DFT results

[r2SCAN+SOC] Zr₂Mo₂C₃(112̄0) (R3m), 7.9 Å film: density of states N(E) averaged over approximately EF ± 0.2 eV = 0.599 states/eV per atom